Computed values

According to WC, SrAu5 (space group P6/mmm) (-0.75% uniaxial strain along [0001]) has a calculated band gap of 0.00 eV.